Calculated properties

We ran DD-RSH-CAM with spin-orbit coupling on Cu₂GaBS₄ in I4̄ and found that its calculated E$_{g}$^dir − E$_{g}$ (DD-RSH-CAM) is 0.00 eV.